First-principles data

Q: What does r²SCAN give for AgF₆LiTc (space group P3̄1c)?
A: The splitting between the top valence band and the next same-spin band is 0.00 eV.

Q: What does r2SCAN+U give for BaLaNiNbO6 (space group P1)?
A: The splitting between the top valence band and the next same-spin band is 0.04 eV.

Task: estimate the r2SCAN+U result for denningite-type CuMnO₁₀Te₄.
Answer: splitting between the top valence band and the next same-spin band 0.00 eV

Q: What does r2SCAN+rVV10 give for Ag₅Cl₈K (space group P1̄)?
A: The splitting between the top valence band and the next same-spin band is 0.10 eV.

Task: estimate the r²SCAN result for B₆Ba₇NbO₁₈ (space group R3̄).
Answer: splitting between the top valence band and the next same-spin band 2.61 eV and separation of the valence-band edges of the two spin channels 2.62 eV

Q: What does r²SCAN give for CuLu₂O₄ (space group I4/mmm)?
A: The splitting between the top valence band and the next same-spin band is 0.71 eV.

Task: estimate the r2SCAN+U result for CaFeO₅Ta (space group C2/c).
Answer: splitting between the top valence band and the next same-spin band 0.01 eV

Task: estimate the r2SCAN+U result for mullite-type LaMn₂O₅.
Answer: splitting between the top valence band and the next same-spin band 0.00 eV

Q: What does r2SCAN+U give for Tl2MnF4 (space group I4/mmm)?
A: The splitting between the top valence band and the next same-spin band is 0.16 eV.

Q: What does r2SCAN+U give for Ba2TiVO6 (space group I4/mmm)?
A: The splitting between the top valence band and the next same-spin band is 0.98 eV.

Task: estimate the r2SCAN+U result for holmium orthoferrite (HoFeO₃).
Answer: splitting between the top valence band and the next same-spin band 0.00 eV

Q: What does r2SCAN+U give for FeLa₂O₇Sb (space group Imma)?
A: The splitting between the top valence band and the next same-spin band is 0.29 eV.

Q: What does r²SCAN give for SrGdCuSe2S (space group Cmcm)?
A: The splitting between the top valence band and the next same-spin band is 0.00 eV.

Task: estimate the r2SCAN+U result for BFMn₂O₃ (space group Pnma).
Answer: splitting between the top valence band and the next same-spin band 0.00 eV

Task: estimate the r2SCAN+U+rVV10 result for FI₂InV (space group P4/mmm).
Answer: splitting between the top valence band and the next same-spin band 0.18 eV

Task: estimate the r²SCAN result for Cu₅MgO₈ (space group F4̄3m).
Answer: splitting between the top valence band and the next same-spin band 0.05 eV

Task: estimate the r²SCAN result for H₇K₄O₁₈P₄Ru₂ (space group P2₁/c).
Answer: splitting between the top valence band and the next same-spin band 0.00 eV and separation of the valence-band edges of the two spin channels 0.62 eV

Q: What does r2SCAN+U give for Ag₄Ni₃O₁₀Sb₂ (space group C2/m)?
A: The splitting between the top valence band and the next same-spin band is 0.02 eV.

Task: estimate the r2SCAN+rVV10 result for AcK₂NpS₄ (space group P2/m).
Answer: splitting between the top valence band and the next same-spin band 0.24 eV

Q: What does r2SCAN+U give for Mn₂NiO₂₄P₆V₃ (space group R3)?
A: The splitting between the top valence band and the next same-spin band is 0.15 eV and the separation of the valence-band edges of the two spin channels is 0.21 eV.

Task: estimate the r2SCAN+rVV10 result for AmBrO₅Te₂ (space group I4/mmm).
Answer: splitting between the top valence band and the next same-spin band 0.15 eV

Task: estimate the r²SCAN result for KVNiAs2 (space group I-4m2).
Answer: splitting between the top valence band and the next same-spin band 0.00 eV

Q: What does r2SCAN+U give for KLiMnO₂ (space group C2/m)?
A: The splitting between the top valence band and the next same-spin band is 0.00 eV.

Q: What does r²SCAN give for CaCoN₃ (space group C2/m)?
A: The splitting between the top valence band and the next same-spin band is 0.07 eV.